Calculated properties

Formula	Space group	System	Theory	Surface energy [J/m2]
Ti3Ge	I-4	(110) surface plane	DFT (r2SCAN)	1.77